Calculated properties

LDA run on BeInAlS4 [I-4] finished: calculated energy band gap = 2.33 eV
WC run on Hf4GeSi [I422] finished: calculated energy band gap = 0.00 eV
LAK run on CsLuO2 [R-3m] finished: calculated energy band gap = 2.82 eV
SCAN run on Na2In4ICl5 [C2/m] finished: calculated energy band gap = 1.95 eV
HSE06 run on LiScC [F-43m] finished: calculated energy band gap = 1.73 eV
N12 run on VGeP [I4mm] finished: calculated energy band gap = 0.00 eV
HSE06 run on BeZnTe2 [Pmc21] finished: calculated energy band gap = 2.41 eV
r2SCAN run on dolomite-type CdMgC2O6 [R-3] finished: calculated energy band gap = 4.42 eV
HSE06 run on SrTeF6 [C2/m] finished: calculated energy band gap = 5.68 eV
HISS run on TaWSiC3 [P3m1] finished: calculated energy band gap = 0.00 eV
HSE06 run on ZrTaMo2Ge2 [P4mm] finished: calculated energy band gap = 0.00 eV
r2SCAN+rVV10 run on Pd5AgSe [P4/mmm] finished: calculated energy band gap = 0.00 eV